DFT results

Ti2MoGe6 (C222), ε_biax = -1% in the (001) plane
functional: DFT (PBEsol)
N(E) within ~0.2 eV of EF: 0.331 states/eV per atom
E_strain: 3.257 meV atom⁻¹
mean in-plane stress σ∥ (positive = tensile): -3.544 GPa

indium selenobromide (P63mc)
functional: rev-vdW-DF2
cell volume per atom: 28.6 Å³/atom